Computed values

formula  space group  case  functional  remark  result
α-GaN  -  sulfur-manganese pair (S(N)–Mn(Ga)), M_tot = 4 μ_B at q = +1, M_tot = 5 μ_B at q = 0, metastable state at q = +1  HSE06 hybrid DFT  such values missed their lab check  emission linewidth at 0 K for electron capture by the +1 charge state 0.48 eV
4H-SiC  P63mc  vanadium (V, which isn't a vacancy) on Si's site next to a vacancy of C, on the hexagonal site of C and the quasi-cubic site of Si, net spin 1 μB at charge +2 and 2 μB at charge +1, in a metastable form at charge +1  HISS  such values missed their lab check  emission linewidth at 0 K for electron capture by the +2 charge state 0.41 eV
wurtzite AlN  -  vacancy-boron pair (V(N)–B(Al)), total magnetic moment 1 μB for q = +2 and 0 μB for q = +1  DD-r2SCAN  such values missed their lab check  emission linewidth at 0 K for electron capture by the +2 charge state 0.57 eV; PL band width W(0 K) for hole capture by the +1 state 0.57 eV
monoclinic HfO2  P21/c  C on O's site next to Sn on Hf's site, on the O site with 3 Hf neighbours at a mean 2.08 Å, net spin 0 μB at charge +2 and 1 μB at charge +1, in a metastable form at charge +2  DD-r2SCAN  a lower electronic state was found; one charge is never the lowest (negative U); such values missed their lab check  emission linewidth at 0 K for electron capture by the +2 charge state 0.57 eV
zinc-blende GaAs  F-43m  vacancy-gallium pair (V(As)–Ga(As)), M_tot = 1 μ_B at q = -2, M_tot = 0 μ_B at q = -3, metastable state at q = -2  HSE06 hybrid DFT  one charge is never the lowest (negative U); the same atoms are lower as another defect; such values missed their lab check  PL band width W(0 K) for hole capture by the -3 state 0.10 eV
monoclinic ZrO2  P21/c  C on O's site, on the O site with 3 Zr neighbours at a mean 2.09 Å, net spin 1 μB at charge +1 and 0 μB at charge 0, in a metastable form at charge 0  DD-r2SCAN  one charge is never the lowest (negative U); such values missed their lab check  emission linewidth at 0 K for electron capture by the +1 charge state 0.55 eV
diamond cubic Si  -  sulfur-gallium pair (S(Si)–Ga(Si)), total magnetic moment 0 μB for q = +1 and 1 μB for q = 0  HISS  such values missed their lab check  emission linewidth at 0 K for electron capture by the +1 charge state 0.06 eV; PL band width W(0 K) for hole capture by the 0 state 0.08 eV
β-Si3N4  P63/m  Tc on Si's site, net spin 2 μB at charge -5 and 1 μB at charge -6  DD-r2SCAN  an unsure charge correction; such values missed their lab check  PL band width W(0 K) for hole capture by the -6 state 0.54 eV
anatase (TiO2)  -  vanadium on the titanium site, total magnetic moment 0 μB for q = +1 and 1 μB for q = 0  HISS  the host also self-traps holes; such values missed their lab check  PL band width W(0 K) for hole capture by the 0 state 0.51 eV
α-Al2O3  R-3c, #167  Bi dopant on an Al site, net spin 0 μB at charge +2 and 1 μB at charge +1  DD-r2SCAN  such values missed their lab check  emission linewidth at 0 K for electron capture by the +2 charge state 0.74 eV; PL band width W(0 K) for hole capture by the +1 state 0.66 eV
C  Fd-3m  zinc substitutional (Zn(C)), total magnetic moment 2 μB for q = 0 and 1 μB for q = -1  DD-r2SCAN  the spin is unsure; such values missed their lab check  emission linewidth at 0 K for electron capture by the 0 charge state 0.24 eV; PL band width W(0 K) for hole capture by the -1 state 0.25 eV
monoclinic Ga2O3  -  potassium on the gallium site (K(Ga)), 6-fold O-coordinated Ga site, mean distance 2.00 Å, total magnetic moment 1 μB for q = +1 and 0 μB for q = 0  HSE06 hybrid DFT  the same atoms are lower as another defect; such values missed their lab check  emission linewidth at 0 K for electron capture by the +1 charge state 0.58 eV
ZnGaInO4  P2/m  vacancy-tin pair (V(Ga)–Sn(Ga)), cation-ordered structure, total magnetic moment 2 μB for q = 0 and 1 μB for q = -1  r2SCAN meta-GGA  one charge is never the lowest (negative U); the spin is unsure; such values missed their lab check  emission linewidth at 0 K for electron capture by the 0 charge state 0.36 eV
ZrHfO4  Pc  gold on the hafnium site (Au(Hf)), M_tot = 1 μ_B at q = -4, M_tot = 0 μ_B at q = -5, metastable state at q = -4  HISS  one charge is never the lowest (negative U); it has rearranged away from the named sites; an unsure charge correction; the host also self-traps holes; such values missed their lab check  PL band width W(0 K) for hole capture by the -5 state 0.47 eV
hexagonal La2O3  P-3m1  Ge on La's site, net spin 1 μB at charge -2 and 0 μB at charge -3  r2SCAN meta-GGA  one charge is never the lowest (negative U); it has rearranged away from the named sites; the host also self-traps holes; such values missed their lab check  PL band width W(0 K) for hole capture by the -3 state 0.40 eV
rutile GeO2  P42/mnm  vanadium (V, which isn't a vacancy) on Ge's site, net spin 1 μB at charge 0 and 2 μB at charge -1  r2SCAN meta-GGA  such values missed their lab check  PL band width W(0 K) for hole capture by the -1 state 0.60 eV